DFT results

ordered Al0.25Ga0.75Se in C2, no. 5 by DFT (PBEsol) (remark: doubtful) -> directionally averaged hole effective mass (harmonic mean) 0.562 m_0
SnPb2S2Te in P3m1, no. 156 by DFT (PBEsol) (remark: doubtful: the gap is so narrow that the bands may be inverted) -> directionally averaged hole effective mass (harmonic mean) 0.177 m_0
Cs2MgCdAs2 in P-4m2 by PBEsol+D3(BJ) -> directionally averaged hole effective mass (harmonic mean) 0.476 m_0
CaSbAsO6 in P312, no. 149 by mBJ (remark: doubtful) -> directionally averaged hole effective mass (harmonic mean) 4.870 m_0
In2Al4As3PSb2 in C2 by TPSS (remark: doubtful) -> directionally averaged hole effective mass (harmonic mean) 0.168 m_0
CaAsO2Cl in P2_1/m, no. 11 by PBEsol+D3(BJ) -> directionally averaged hole effective mass (harmonic mean) 1.220 m_0
Ti3Si4C7 in R3m by optB86b-vdW -> directionally averaged hole effective mass (harmonic mean) 0.785 m_0
Cd2AsBr in I-42d by r2SCAN-L -> directionally averaged hole effective mass (harmonic mean) 0.922 m_0
CaH4O2Br2 in C2/m, no. 12 by DFT (LDA) -> directionally averaged hole effective mass (harmonic mean) 1.487 m_0
Al2InAs2Sb in Cm, no. 8 by r2SCAN+SOC -> directionally averaged hole effective mass (harmonic mean) 0.161 m_0
AsSb3Se4Te2 in R3m by MVS -> directionally averaged hole effective mass (harmonic mean) 0.303 m_0
BeCaSe2 in Cm, no. 8 by mBEEF (remark: doubtful) -> directionally averaged hole effective mass (harmonic mean) 1.311 m_0
ZnLuPO in R-3m, no. 166 by SCAN+rVV10 -> directionally averaged hole effective mass (harmonic mean) 0.355 m_0
PbMnF6 in R-3m by r2SCAN+rVV10 (remark: doubtful) -> directionally averaged hole effective mass (harmonic mean) 3.183 m_0
ordered BaS0.25Se0.75 in Pmmm, no. 47 by DFT (r2SCAN) -> directionally averaged hole effective mass (harmonic mean) 0.554 m_0
ordered Na0.5Li0.5O in P-6m2, no. 187 by DFT (PBEsol) -> directionally averaged hole effective mass (harmonic mean) 2.345 m_0
Sn3Pt2S8Se2 in P3m1 by r2SCAN+rVV10+SOC -> directionally averaged hole effective mass (harmonic mean) 1.781 m_0
TaGaO4 in F-43m, no. 216 by DFT (r2SCAN) (remark: doubtful) -> directionally averaged hole effective mass (harmonic mean) 3.526 m_0
In2MgGeN4 in I-42m, no. 121 by vdW-DF2 -> directionally averaged hole effective mass (harmonic mean) 0.193 m_0
ZnSeSC2O6F6 in R3, no. 146 by DFT (LDA) -> directionally averaged hole effective mass (harmonic mean) 2.666 m_0
PtCa2H4 in I4/mmm, no. 139 by BEEF-vdW -> directionally averaged hole effective mass (harmonic mean) 0.407 m_0, Hill shear modulus 29.49 GPa, Hill-averaged Young's modulus 73.13 GPa, elastic stiffness constant C11 93.86 GPa, elastic stiffness constant C12 17.96 GPa
Sr3PBr3 in Pm-3m, no. 221 by DFT (PBEsol) -> directionally averaged hole effective mass (harmonic mean) 0.370 m_0, Hill shear modulus 21.17 GPa, Hill-averaged Young's modulus 52.71 GPa, elastic stiffness constant C11 84.93 GPa, elastic stiffness constant C12 9.15 GPa
CaSr3K2Rb2As4 in Fmm2, no. 42 by DFT (r2SCAN) -> directionally averaged hole effective mass (harmonic mean) 0.953 m_0
Zr2SnPtS8 in P3m1 by rVV10 (remark: doubtful: two programs disagree under rVV10) -> directionally averaged hole effective mass (harmonic mean) 1.733 m_0